{"compound": "titanium disilicide", "space_group": "Fddd", "system": "Cᵢ diffusion, along the fastest diffusion axis [100], indexed with a shortest and c longest", "method": "PBEsol + harmonic transition-state theory on rescaled r2SCAN geometries and vibrations", "remark": "not checked against measurements; the barrier for three-dimensional diffusion is at rougher settings", "log10 of the diffusion coefficient in m²/s at 100 °C": -20.7, "log10 of the diffusion coefficient in m²/s at 400 °C": -14.4, "log10 of the diffusion coefficient in m²/s at 800 °C": -11.5, "diffusion E_a (local Arrhenius slope, 400 °C) [eV]": 1.05, "base-10 logarithm of the Arrhenius prefactor for diffusion in m²/s at 400 °C": -6.6}